First-principles data

Cl₆MgV₂ [C2/m], free-standing 2D crystal, 1 layer / HSE06+D3(BJ) (remark: not the ground state) / net magnetic moment: 0.7 μB/atom
(100)-oriented FeRu₃Sc₄ surface [I4/mmm], 4.5 Å film / GGA-PBEsol / net magnetic moment: 0.4 μB/atom